First-principles data

| Compound | Space group | System | Method | Remark | Result |
|---|---|---|---|---|---|
| Ga2O3 | C2/m | β-Ga2O3 structure type with b < c < a and β = 104°, under (001) biaxial tension, equal in-plane strains, zero out-of-plane normal stress | r²SCAN | - | effective elastic constant of the slowest sound wave at a biaxial strain of 4% 15.1 GPa |
| TaN | P-6m2 | WC-type phase, compressed in the [2-1-10] direction under uniaxial stress conditions | r²SCAN | past the first instability in r2SCAN | effective elastic modulus of the slowest sound wave at a compressive strain of 22% -26.9 GPa; effective elastic modulus of the slowest sound wave at a compressive strain of 22.8% -46.2 GPa |